Calculated properties

compound; symmetry; method; r2SCAN gap without the coupling [eV]
C32H30Ag2N4O8; #2; r²SCAN; 1.64